DFT results

[optB88-vdW//r2SCAN+rVV10] bare TiN(100), tricarbonyl(trimethylenemethane)ruthenium adsorbed on a full inhibitor layer of (dimethylamino)dimethyl(octyl)silane (bound by SiMe2(nOct)(NMe2) → SiC12H28N* + ½ H2; 1.1 per nm²), 1.78 nm² cell (remark: not checked against measurements): non-dissociative adsorption energy (negative if bound) = -0.68 eV
[rev-vdW-DF2//r2SCAN+rVV10] bare (111) face of copper, dicarbonyl(cyclopentadienyl)(ethyl)ruthenium adsorbed on a full inhibitor layer of aniline (bound by aniline → C6H6N* + ½ H2; 5.4 per nm²), slab cell with a surface area of 1.48 nm² (remark: not checked against measurements): non-dissociative adsorption energy (negative if bound) = -0.43 eV
[optB88-vdW//r2SCAN+rVV10] bare (0001) face of ruthenium, H2O adsorbed on a full inhibitor layer of methanethiol (bound by MeSH → CH3S* + ½ H2; 6.3 per nm²), slab cell with a surface area of 1.57 nm² (remark: r2SCAN+rVV10 missed its lab check on layers' densities and losses): non-dissociative adsorption energy (negative if bound) = -0.45 eV
[optB88-vdW//r2SCAN+rVV10] a-TiO2 (4.1 OH/nm²) after the reaction O-H* + Mo(NtBu)2(NMe2)2 → O-Mo(NtBu)2(NMe2)* + HNMe2, H2 adsorbed, slab cell with a surface area of 1.46 nm² (remark: not checked against measurements; one patch of a glass that a learned potential made; the precursor's own reaction is doubtful): non-dissociative adsorption energy (negative if bound) = -0.13 eV
[r2SCAN+rVV10] hydroxylated (0001) face of hexagonal La2O3 at an areal OH density of 10.0 nm⁻², RuO4 adsorbed, slab cell with a surface area of 1.20 nm² (remark: not checked against measurements; an electron probably moves on adsorption; its electronic state is in doubt; the slab has a lower form; the surface has many forms, and lower ones may exist): non-dissociative adsorption energy (negative if bound) = -1.07 eV
[r2SCAN+rVV10] a-Al2O3 with 7.2 F/nm², tricarbonyl(2,3-dimethylbutadiene)ruthenium adsorbed, slab cell with a surface area of 1.11 nm² (remark: not checked against measurements; one patch of a glass that a learned potential made; the slab has a lower form): non-dissociative adsorption energy (negative if bound) = -1.23 eV
[rev-vdW-DF2//r2SCAN+rVV10] (-111) facet of monoclinic HfO2 bearing 2.3 terminal and 2.3 bridging hydroxyl (OH) groups per square nanometer, MoO2Cl2 adsorbed on a full inhibitor layer of butanethiol (bound by BuSH + OH* → C4H9S* + H2O; 3.8 per nm²), slab cell with a surface area of 1.31 nm² (remark: not checked against measurements): non-dissociative adsorption energy (negative if bound) = -0.92 eV
[r2SCAN+rVV10] bare (110) face of tungsten, H2O adsorbed on a full inhibitor layer of HCOOH (bound by HCOOH → CHO2* + ½ H2; 7.4 per nm²), slab cell with a surface area of 1.48 nm² (remark: this method missed its lab check on layers' densities and losses): non-dissociative adsorption energy (negative if bound) = -0.64 eV